Computed values

compound  case  method  remark  proposed-path E_max relative to infinitely separated product adsorbates [eV]
reaction NiCl* → Ni* + Cl* on Al/Ni-terminated NiAl(110) precovered with 7.5 AlCl per nm²  surface cell area 0.94 nm²  optB88-vdW//rev-vdW-DF2  the same calculation in rev-vdW-DF2 missed its lab check on clean surfaces' barriers; the layer rearranges into a higher form than its reference, and a lower one may exist; an adsorbed state may be short-lived; the barrier may be far too high, as the top wasn't joined to the reactant; no saddle, as the path falls straight to the products  1.28
O3(ads) → O2(ads) + O(ads) on Ru(0001) at a PhEt precoverage of 1.3 nm⁻²  1.59 nm² cell, PhEt: ethylbenzene  rev-vdW-DF2  this method missed its lab check on clean surfaces' barriers; an adsorbed state may be short-lived; no saddle, as the path falls straight to the products; a reactant or product has no intact minimum  3.10
H2* → 2 H* on acac-precovered Ir(111) (3.1 acac/nm²)  1.61 nm² cell, acac: acetylacetonate  optB88-vdW//rev-vdW-DF2  the same calculation in rev-vdW-DF2 missed its lab check on clean surfaces' barriers; the layer rearranges into a lower form than its reference; the layer has a lower arrangement that the search missed; the search may have missed a lower arrangement of the layer; no saddle, as the path falls straight to the products  0.57
reaction CuCl* → Cu* + Cl* on Al-terminated θ-CuAl2(001) precovered with 4.1 CH3 per nm²  surface cell area 1.46 nm²  rev-vdW-DF2  this method missed its lab check on clean surfaces' barriers; the surface itself rearranges; an adsorbed atom has sunk below the surface; no saddle, as the path falls straight to the products  0.61